ZrNi2Ga/CdSe(0001) metal-semiconductor junction by r2SCAN with HSE06 band edges (remark: this method failed its lab check) => n-type Schottky barrier -0.52 eV, p-type Schottky barrier 1.94 eV
Cu(001) on MoB2(10−14) (rhombohedral MoB2 structure) by r2SCAN+rVV10 => work of separation 3.29 J/m^2, adhesion energy Wad (capped at twice the metal's surface energy) 3.29 J/m^2, contact angle (CA) 51 °, interfacial distance 1.68 Å
crystalline Ta3ZrC4 on amorphous HfO2 with 2 O/nm² between them by r2SCAN meta-GGA (remark: a learned potential made the glass; this method failed its lab check) => metal gate effective work function 4.641 eV
TiH2/SiGe(001) metal-semiconductor junction by r2SCAN with HSE06 band edges (remark: this method failed its lab check) => n-type Schottky barrier 0.50 eV, p-type Schottky barrier 0.53 eV
crystalline W3Ir electrode on ZrO2 by r2SCAN meta-GGA (remark: a learned potential made the glass) => vacuum WF of the gate electrode with the dielectric removed 4.319 eV, unrelaxed work of adhesion 3.852 J/m^2
Fm-3m NaF(100) with a Cmc2_1 MoP2(010) overlayer by r2SCAN+rVV10 with HSE06 band edges (remark: this method failed a lab check: a barrier's change between two metals on one substrate) => n-type Schottky barrier 5.11 eV, p-type Schottky barrier 3.73 eV
Pb(111) on YVO4(100) (zircon structure) by r2SCAN+rVV10 => interfacial distance 2.57 Å
bilayer PtS2 by r2SCAN+rVV10 (remark: this method failed a lab check: work of separation) => work of separation 0.328 J/m^2
Ta3Lu electrode on HfO2 by r2SCAN meta-GGA (remark: a learned potential made the glass) => vacuum WF of the gate electrode with the dielectric removed 3.268 eV, unrelaxed work of adhesion 3.752 J/m^2
Sr-terminated orthorhombic perovskite-type SrHfO3(010) covered by Ni(111) by r2SCAN+rVV10 with HSE06 band edges => n-type Schottky barrier 2.61 eV
zinc blende-type BAs(110) covered by Pb(001) by r2SCAN+rVV10 (remark: this method failed its lab check) => work of separation 0.86 J/m^2, adhesion energy Wad (capped at twice the metal's surface energy) 0.86 J/m^2, contact angle (CA) 32 °
P2_1/c La2SiO5(010) covered by Fm-3m NdS(100) by r2SCAN+rVV10 (remark: this method failed a lab check: work of separation) => work of separation 0.79 J/m^2
ScSi on 6H-SiC(000-1) by r2SCAN with HSE06 band edges (remark: this method failed its lab check) => n-type Schottky barrier 1.60 eV, p-type Schottky barrier 1.31 eV
Pm-3m LaMg(100) on P4mm PbTiO3(100) by r2SCAN+rVV10 (remark: this method failed a lab check: work of separation) => work of separation 3.38 J/m^2
Fd-3m ZnCr2O4(100)/Pm-3m ScF3(100) junction by r2SCAN+rVV10 with HSE06 band edges => band offset VBM(film) − VBM(substrate) 3.39 eV, band offset CBM(film) − CBM(substrate) -1.15 eV
Im-3m Cs(100) on Pnma SrNbO3(010) by r2SCAN+rVV10 => work of separation 0.66 J/m^2, shortest film–substrate distance 3.07 Å, contact potential difference (CPD) 0.04 eV
P21/c MoO2(10-1) on F-43m AlAs(110) by r2SCAN+rVV10 (remark: this method failed a lab check: work of separation) => work of separation 1.00 J/m^2
Te in place of Si at the interface of MoSi2(110) on Si(111), 1.95×10¹⁴ per cm² by HSE06 hybrid DFT (remark: a lone dopant may differ; an idealized interface; the same calculation in r2SCAN failed its lab check) => n-type Schottky barrier height 0.32 eV, p-type Schottky barrier height 0.83 eV
R-3m Ba2PCl(0001) covered by P-3m1 HfS2(0001) by r2SCAN+rVV10 => work of separation 0.23 J/m^2, shortest film–substrate distance 3.13 Å, interfacial dipole 1.46 eV
amorphous Zr0.9La0.1O1.95 on 4H-SiC by r2SCAN with hybrid band edges (remark: a learned potential made the glass; this method failed a lab check: barrier for electrons) => conduction band discontinuity (insulator relative to the semiconductor) 0.272 eV
P-3m1 Mg3Sb2(0001) covered by Fm-3m LiBr(100) by r2SCAN+rVV10 => work of separation 0.44 J/m^2, shortest film–substrate distance 2.72 Å, interfacial dipole -0.08 eV
Pa-3 MgTe2(100) covered by Fm-3m Pd(100) by r2SCAN+rVV10 (remark: this method failed a lab check: work of separation) => work of separation 2.03 J/m^2
Fm-3m MgS(100)/Pnnm FeP2(101) junction by r2SCAN+rVV10 with HSE06 band edges => band offset VBM(film) − VBM(substrate) -1.24 eV, band offset CBM(film) − CBM(substrate) 0.98 eV
F-43m CuBr(100)/I-42d ZnSnP2(100) junction, lattice match 2 by r2SCAN+rVV10 with dielectric-dependent hybrid r2SCAN band edges (remark: not checked against measurements) => band offset VBM(film) − VBM(substrate) -0.16 eV, band offset CBM(film) − CBM(substrate) 0.73 eV
ZrO2-terminated cubic perovskite-type BaZrO3(001) covered by Os(0001) by r2SCAN+rVV10 (remark: this method failed a lab check: a work of adhesion's change between two substrates) => work of separation 1.27 J/m^2, adhesion energy Wad (capped at twice the metal's surface energy) 1.27 J/m^2, contact angle (CA) 131 °
YRh2/4H-SiC(000-1) metal-semiconductor junction by r2SCAN meta-GGA => interfacial energy γ 1.04 J/m^2
Fd-3m Ge(110)/P-4m2 AlGaAs2(100) [zincblende (110)] junction, lattice match 3 by r2SCAN+rVV10 with HSE06 band edges (remark: this method missed its lab check) => band offset VBM(film) − VBM(substrate) 0.93 eV, band offset CBM(film) − CBM(substrate) -0.14 eV
SrO-terminated cubic perovskite-type SrTiO3(001) covered by Bi(0001) by r2SCAN+rVV10 (remark: this method failed a lab check: a work of adhesion's change between two substrates) => work of separation 0.33 J/m^2, adhesion energy Wad (capped at twice the metal's surface energy) 0.33 J/m^2, contact angle (CA) 86 °
R-3m RbPrSe2(0001) covered by Pm-3n Nb3Te(111) by r2SCAN+rVV10 => shortest film–substrate distance 3.52 Å, interfacial dipole 1.63 eV
interface of GaSb0.75P0.25 with InAs, pseudomorphic on InAs(001) by HSE06+SOC => band offset CBM(second layer) − CBM(first layer) -0.661 eV, band offset VBM(first layer) − VBM(second layer) 0.518 eV, calculated Eg(first layer) 0.443 eV, calculated Eg(second layer) 0.300 eV
amorphous Ge0.6Zr0.4O2 on GaN by r2SCAN meta-GGA (remark: a learned potential made the glass) => insulator density 4.156 g/cc, electronic dielectric constant of the gate insulator 3.186
Ti3Fe electrode on ZrO2 by r2SCAN meta-GGA (remark: a learned potential made the glass) => vacuum WF of the gate electrode with the dielectric removed 3.557 eV, unrelaxed work of adhesion 4.353 J/m^2